Calculated properties

compound	system	method	remark	¹³⁹La isotropic hyperfine coupling constant [MHz]	¹³⁹La dipolar hyperfine term A_dip (A∥ = A_iso + 2A_dip) [MHz]
hexagonal lanthanum sesquioxide	silicon substituting for lanthanum adjacent to an oxygen interstitial, charge 0, spin 1/2, about C1 symmetry, nucleus: La with 7 O at 2.37 to 2.72 Å, 2.49 Å from the atom with the most spin	DD-PBE0 on HSE06 geometries	this charge is never the stable one; the isotropic part lacks core polarization	73.9	28.9